Simulation summary

Q: What does RPBE on rescaled rev-vdW-DF2 geometries give for a single Sc_Ru defect on a site 0.8 Å under the stepped (10-15) surface of Ru (remark: the same calculation in rev-vdW-DF2 missed its lab check on pure metals)?
A: The substitutional formation energy E_form (Sc supplied by solid scandium, Ru removed to solid ruthenium) is -1.67 eV and the E_segr from a like site at 3.9 Å depth to this site (negative if exothermic) is -1.22 eV.

Q: What does r²SCAN+rVV10 give for an F atom (bonded to Hf of the surface) of intact adsorbed SF4 on hydroxylated m-HfO₂(-111) with terminal and bridging OH coverages of 2.3 and 2.3 nm⁻² (areal coverage of 0.76 per square nanometer) (remark: partly dissociated, with a bond stretched by over 18%; at best metastable, as a reacted form is lower)?
A: The r(F_ads–Hf_surf) is 2.09 angstrom and the height above the topmost non-hydrogen atom of the adsorbate-free surface is 0.3 angstrom.

Task: estimate the RPBE//r²SCAN+rVV10 result for the removal of one surface atom as ZrBr4(g) on rearranged bare monoclinic ZrO₂(001) after adsorption of 5.6 HBr/nm² (1.07 nm² surface cell) (remark: not checked against measurements; a rebuilt layer, which a real surface needn't reach; an upper bound).
Answer: E_rem, lowest value among the sites found, any ligands sourced from the surface -0.36 eV

Q: What does ωB97M-V/C-PCM//B3LYP-D4 give for the aqueous cleavage of the Si-Si bond of SiH(OSiH3)(SiH3)-SiH3 (a cluster model of silicon's native oxide) by OH⁻ with N(CH3)4⁺ (microsolvated by 3 additional H2O, c(preassociated etchant) = 1 mol/L, associative path) (remark: this method missed its lab check)?
A: The ΔGRC relative to isolated reactants (T = 25 °C) is 31.0 kJ/mol, the ΔG for forming the first intermediate, an adduct, from the separate reactants at 25 °C is -11.4 kJ/mol, the ΔG‡ of TS2 (Si–Si scission, 25 °C) measured from the separated reactants is -1.0 kJ/mol, the ΔG of the second intermediate vs. separated reactants (bond broken, new group bound to the center, 25 °C) is -14.8 kJ/mol and the free energy of the product complex with respect to the isolated reactants at 25 °C is -117.7 kJ/mol.

Task: estimate the r²SCAN on r²SCAN+rVV10 geometries result for a C atom (in C9H24HfN3; bonded to 3 H and N; one of 3 alike) of the adsorbed product of the step O-H* + Hf(NEtMe)4 → O-Hf(NEtMe)3* + HNEtMe on hydroxylated alpha-phase Al₂O₃ (0001) with 15.3 × 10¹⁴ bridging OH groups per cm² (areal coverage of 0.73 per square nanometer) (remark: the product may have lower forms).
Answer: Bader effective charge of carbon in the ground state 0.34 e and initial-state C 1s CLS range over like atoms (max − min) 0.38 eV

Task: estimate the r²SCAN+rVV10 result for a single CH₄ molecule on a pristine freestanding hexagonal SiO₂ bilayer (at the maximum of the minimum-energy path through the sheet).
Answer: mean in-plane displacement of the closest Si atoms away from the guest (opening widening) 0.04 angstrom

Task: estimate the DD-PBE0 on HSE06 geometries result for a technetium-for-silicon substitution in 4H-SiC (4H polytype, charge +1, spin 1, on the quasi-cubic site of Si, about C3v symmetry, nucleus: Si with 4 C at 1.87 to 1.91 Å, 3.09 Å from the atom with the most spin, mean of 3 alike) (remark: the isotropic part lacks core polarization).
Answer: isotropic part of the ²⁹Si hyperfine tensor -23.0 MHz and ²⁹Si dipolar hyperfine coupling T (A∥ = a_iso + 2T) -2.21 MHz

Q: What does r²SCAN+rVV10 give for a C atom (in CO; bonded to O, and to 3 Ni of the surface) of reacted Mo(CO)6 (split into C5MoO5 (on Ni) and CO (on Ni)) on pristine nickel (111) substrate (areal coverage of 1.20 per square nanometer) (remark: other products may be lower)?
A: The d_C-O is 1.18 angstrom, the shortest C–Ni bond length to the surface is 1.92 angstrom, the longest adsorbate–surface C–Ni bond is 1.95 angstrom and the height above the topmost non-hydrogen atom of the adsorbate-free surface is 1.4 angstrom.

Task: estimate the RPBE on r²SCAN geometries result for bismuth diffusing by the vacancy mechanism in Mo₃Al [Pm-3n] (occupying the Mo lattice site, associated with a missing Mo atom) (remark: not checked against measurements; an upper bound; activation energies built on it missed their lab check).
Answer: Em (3D) 4.13 eV and highest saddle-point energy for solute jumps, relative to the most stable solute–vacancy pair 3.16 eV

Task: estimate the r²SCAN+rVV10//rev-vdW-DF2 result for cyclo[C(CH2CH3)CH2CH2CH2CH] adsorbed on Rh(100) (remark: the same calculation in rev-vdW-DF2 missed its lab check on binding energies).
Answer: harmonic Gibbs free energy of adsorption at 10 Pa and 200 °C -0.75 eV, harmonic Gibbs free energy of adsorption at 10 Pa and 300 °C -0.46 eV and harmonic Gibbs free energy of adsorption at 10 Pa and 400 °C -0.18 eV

Q: What does PBEsol on r²SCAN geometries give for Bi migration by the vacancy mechanism in V2N [P-31m] (on V's site, paired with a vacancy of V) (remark: the same calculation in r2SCAN missed its lab check)?
A: The Q at fixed vacancy concentration is 0.66 eV.

Task: estimate the RPBE ΔSCF on r²SCAN+rVV10 geometries result for a surface N atom (bonded to 4 Ta, and to Hf of the adsorbate; 0.2 Å above the adsorbate-free surface's top heavy atom) beside intact adsorbed Hf(NMe2)4 on uncovered, distorted (100) face of TaN in its cubic phase (areal coverage of 0.65 per square nanometer) (remark: its lab check passed, but had no case like this; the thin slab distorts; the surface is metastable, as it has a lower form; the slab is probably too thin, so it may be 0.4 eV off).
Answer: N 1s core-level binding energy relative to EF (calibrated against one experimental peak) 397.79 eV and binding energy offset of the nitrogen 1s photoemission peak from the substrate's own peak -0.66 eV